Crystal	Symmetry	Method	Volume [Å³ per atom]
LiBiTe₂	No. 227	r2SCAN+rVV10	29.3